At the GW (G₀W₀@HSE06) level, YTeBr (#59) (under biaxial strain of -1% in the (001) plane) shows a calculated smallest direct gap of 2.633 eV.
At the DFT (r2SCAN) level, SrBaCl$_4$ (#129) ((2,2) superlattice) (remark: doubtful) shows a hole mass (harmonic mean over directions) of 1.274 m_e.
When K0.5Rb0.5Cl (alloy, rock salt, Fm-3m) is measured, the shear modulus is 8.34 GPa (300 K, Hill average from single-crystal constants, resonance). According to DFT-PBEsol, KRbCl$_2$ (#225) has a hole mass (harmonic mean over directions) of 1.353 m_e, a shear modulus (Hill average) of 10.71 GPa, a Young's modulus (Hill average) of 27.44 GPa, an elastic constant C11 of 47.78 GPa and an elastic constant C12 of 7.44 GPa.
According to SCAN, cobalt monosilicide (#62) (under biaxial strain of -1.2% in the (001) plane) has a calculated band gap of 0.00 eV.
According to DFT-PBEsol, Zr2CuAs4 (P-4m2) has a density of states within about 0.2 eV of the Fermi level of 0.252 states/eV per atom, a shear modulus (Hill average) of 56.71 GPa, a Young's modulus (Hill average) of 147.1 GPa, an elastic constant C11 of 201.7 GPa, an elastic constant C12 of 93.08 GPa and an elastic constant C13 of 93.60 GPa.
Experimentally, Al2TiO5 (Cmcm) has a refractive index of 1.98 (orthorhombic, at 589 nm, least principal value). According to HSE06+BSE, β-aluminum titanate has a binding energy of the lowest direct exciton of 1.135 eV, an energy of the lowest bright exciton of 3.912 eV and a refractive index at 589 nm with excitons of 2.067.
According to r²SCAN+SOC, ScFe$_2$MoN (#123) (remark: not the ground state) has a calculated band gap of 0.00 eV.
At the DFT (r2SCAN) level, AgCd2InSe2S2 (Fmm2) (on the lattice of NaCd2InSe2S2) (remark: without LO-TO splitting) shows a highest zone-center phonon frequency of 277 cm-1.
At the DFT-PBEsol level, Nb$_2$Ta$_2$V (#2) shows a density of states within about 0.4 eV of the Fermi level of 1.406 states/eV per atom.
According to DFT-PBEsol, AlCuPt$_2$Co$_2$ (#99) has an elastic constant C13 of 184.3 GPa, an elastic constant C33 of 221.4 GPa, an elastic constant C44 of 138.9 GPa, a largest spin moment on one atom of 1.922 μB, a Poisson's ratio (Hill average) of 0.313 and a longitudinal speed of sound in a polycrystal of 4.998 km/s.
At the hybrid DFT (HSE06) level, AlInSrTeSe$_3$ (#39) shows a calculated smallest direct gap of 2.402 eV.
At the DFT-PBEsol level, MgSr$_2$Sb$_2$ (#36) (-1.6% [001] uniaxial strain) shows a calculated smallest direct gap of 0.912 eV.